First-principles data

InSc₂N₃ (space group P3̄m1) was studied in PBE, where its calculated band gap E_g equals 1.03 eV. A sheet of SnGePCl (+0.75% biaxial strain in its plane) was studied in PBEsol, where its electron affinity equals 4.43 eV.